Computed values

- N2O on Ru(0001) precovered with C6H10 (2,3-dimethylbutadiene) at 1.3 per nm², 1.59 nm² cell, dmbd: 2,3-dimethylbutadiene: rev-vdW-DF2 (remark: this method missed its lab check on clean surfaces) E_ads (negative if bound) -1.37 eV